Computed values

With TPSSh, we obtain for Cd8SSeTe6 (Pm) (remark: doubtful: it includes the strain energy of another functional's geometry) an energy relative to the composition-weighted average of Cd4STe3 and Cd4SeTe3 in their R3m forms of -0.438 meV per atom.